Ga7P2Sb5 (Cm), neutral vacant Ga site (site 7 of 7), 42-atom supercell, referenced to the pure elements / TM (remark: doubtful: it includes the strain energy of another functional's geometry) / energy of formation: 2.69 eV
ordered Ba0.5Sr0.25Ca0.25 (P4mm), Ba-site Mg (next to 8 Ba, 4 Ca and 2 Sr), 1 in every 16 substituted / MACE-MPA-0 (machine-learned potential) (remark: doubtful: it relaxed to a cell whose proportions differ from the given one's by over 8%) / substitution energy E_sub: 0.28 eV
HfCoGe (hafnium cobalt germanide) (Pnma), (0 0 1)-oriented surface, 14.2 Å thick layer / vdW-DF-C09 / electronic density of states near the Fermi level (within about 0.2 eV): 0.870 states/eV per atom
Ti-Mo compound Ti5Mo (P-1) / r²SCAN / average volume per atom: 16.8 Å3/atom